DFT results

V2WMoTe8 (Pmm2, orthorhombic) by hybrid DFT (HSE06) (remark: doubtful: the k-mesh, or the interpolation on it, may be too coarse) => largest on-site spin moment 1.771 μB
elpasolite Cs2NaLaCl6, neutral interstitial Cl (Cl_i), 30-atom simulation cell by DFT (PBEsol) (remark: doubtful: the cell's symmetry or starting geometry may have kept it from a lower structure) => largest on-site spin moment 0.367 μB
BaCu3O4 (Cmmm, orthorhombic) by mBEEF => largest on-site spin moment 0.555 μB
Cs2MoOCl5 (I4mm), (100) surface, 10.7 Å film by r2SCAN+D3(BJ) => largest on-site spin moment 0.467 μB
SrScHfPt2, slab cut parallel to the (100) plane, approx. thickness 9 Å, Ni instead of the outermost Pt by hybrid DFT (HSE06) => largest on-site spin moment 0.285 μB
CoP2O7 (C2) by DFT (r2SCAN) => largest on-site spin moment 3.287 μB
CuPN2 (I-42d), Mo substituting for P, 25% Mo by DFT (PBEsol) (remark: doubtful: differences from other cells or methods may come from unequal k-meshes, smearings or other settings) => largest on-site spin moment 0.450 μB
(100) Cu2Ge3O8 surface (C2/m, monoclinic), 9.6 Å slab by DFT (r2SCAN) (remark: not the ground state) => largest on-site spin moment 0.705 μB
Ba6Ni5O15 (R32) by SCAN+rVV10 => largest on-site spin moment 1.647 μB
KCr3S5 (C2/m, monoclinic) by DFT (PBEsol) (remark: not the ground state; doubtful: it relaxed to a cell whose proportions differ from the given one's by over 8%) => largest on-site spin moment 2.783 μB
PdRuF6 (R-3, rhombohedral), substitutional Os impurity at the Ru site (Os_Ru), site fraction 1/4 by r2SCAN-L => largest on-site spin moment 1.458 μB
(110) FeAlO4 surface (I4_1md, tetragonal), 8.7 Å slab by HSEsol (remark: not the ground state) => largest on-site spin moment 2.643 μB
(100) melilite-type Ba2CuGe2O7 surface, 4.2 Å slab by PBEsol+U => largest on-site spin moment 0.583 μB
W3VS7Se (P3m1, trigonal) by HISS => largest on-site spin moment 1.186 μB
(100) BaVAs2O8 surface (C2/m, monoclinic), 4.1 Å slab by DFT (r2SCAN) => largest on-site spin moment 0.339 μB
Na5Co2S4Br (Imm2, orthorhombic) by DFT (PBEsol) => largest on-site spin moment 1.733 μB
CuGeF6 (P-1) by DFT (PBEsol) => largest on-site spin moment 0.750 μB
CuAsF5 (C2/c, monoclinic) by HLE16 (remark: not the ground state) => largest on-site spin moment 0.000 μB
CuV2F12, sheet by DFT (PBEsol) => largest on-site spin moment 0.715 μB
CrTe2I (C2/m, monoclinic), freestanding sheet, 2-layer by rVV10 => largest on-site spin moment 3.083 μB
NiB2SiO6 (R-3, rhombohedral) by PBEsol+SOC => largest on-site spin moment 1.604 μB, maximum absolute m_orb over all atomic sites 0.137 μB
FrCuCl3 (C2/c, monoclinic) by N12 => largest on-site spin moment 0.465 μB
Rb2Li2ThO4 (C2/m, monoclinic), substitutional Ta impurity at the Th site (Ta_Th), Ta doping level: 25% by r2SCAN+D3(BJ)-ATM (remark: doubtful: the result may have an error that comes from the set-up or the analysis) => largest on-site spin moment 0.089 μB
NiS6F2 (C2/m), sheet, 2 layers by TASK (remark: not the ground state) => largest on-site spin moment 1.666 μB
Rb4CuSi2O7 (P-1, triclinic) by r2SCAN+D4 => largest on-site spin moment 0.617 μB
SrMn2F6 (C2/m) by DFT (r2SCAN) (remark: not the ground state) => largest on-site spin moment 4.367 μB
(101) CoIn2 surface (I4/mcm, tetragonal), 6.3 Å slab by TASK (remark: doubtful: the cells may differ in a second way, such as a distortion that only some of them made, so their differences needn't come from the stated change) => largest on-site spin moment 1.665 μB
(11-20) KGeVCl6 surface (P312, trigonal), 13.0 Å slab by hybrid DFT (HSE06) (remark: doubtful: the result may have an error that comes from the set-up or the analysis) => largest on-site spin moment 1.820 μB
In12Ga3SiN14 (I-4, tetragonal) by DFT (PBEsol) => largest on-site spin moment 0.225 μB
PbTi3O7 (P2_1/m, monoclinic), substitutional vanadium impurity at the Ti site (site 3 of 3), site fraction 1/12 by DFT (r2SCAN) (remark: doubtful: differences from other cells or methods may come from unequal k-meshes, smearings or other settings) => largest on-site spin moment 0.762 μB
NpB6 (P4/mmm, tetragonal) by DFT (PBEsol) => largest on-site spin moment 3.607 μB
V4AlSe8 (F-43m), neutral Al interstitial, 26-atom cell by DFT (r2SCAN) (remark: doubtful) => largest on-site spin moment 2.284 μB